DFT results

trigonal BaF₆V₂ (#162) by r²SCAN (remark: not the ground state) => ΔHf -3.40 eV/atom
monoclinic O₅Pt₂SSi₂ (#8) by HSE06 => me* 0.94 m₀